{"compound": "BaSr5Au4Zn4As8", "space_group": "C2/m", "system": "at 1.5 GPa", "method": "PBEsol", "computed band gap [eV]": 0.00}
{"compound": "S", "space_group": "C2/c, #15", "system": "applied [010]–[001] shear of +1.5%", "method": "LDA", "computed band gap [eV]": 0.87, "expt.": "unstrained S (Fddd): band gap = 2.5 eV"}
{"compound": "In4GaAs2Sb3", "space_group": "I-4m2, #119", "method": "HSE06", "computed band gap [eV]": 0.21}
{"compound": "ordered Si0.5Ge0.4Sn0.1", "space_group": "Imm2, #44", "system": "at 4 gigapascals", "method": "HSE06", "computed band gap [eV]": 0.59}